Formula  Space group  Case  Method  Longest center-to-vertex distance in the Ti coordination polyhedron [Å]  Dilatation ΔV/V [%]
ZrTiTe4  C2/m  at 2 GPa  r²SCAN+D3(BJ)  2.775  -5.672